Calculated properties

HNa₂SbSr (#51) / r²SCAN+rVV10 / formation energy: -0.7 eV atom⁻¹
tetradymite-type Sb₂SeTe₂ (#166) / optB86b-vdW / formation energy: -0.2 eV atom⁻¹
AgF₅Ge (#82) / r²SCAN+rVV10 / formation energy: -2.2 eV atom⁻¹
O₂PrTeY (#129) / DFT (r2SCAN) / formation energy: -3.2 eV atom⁻¹
β1-NiZn / BEEF-vdW / formation energy: -0.2 eV atom⁻¹
BN (Fm-3m) / DFT (r2SCAN) / formation energy: 0.6 eV atom⁻¹ [expt.: BN (hexagonal (α, graphite-like), P63/mmc): formation enthalpy -252.3 kJ/mol, or -1.307 eV/atom]
HfLiNO (#59) / r²SCAN+D4 / formation energy: -2.4 eV atom⁻¹
BaCaO₆Zr₂ (#146) / DFT (r2SCAN) / formation energy: -3.6 eV atom⁻¹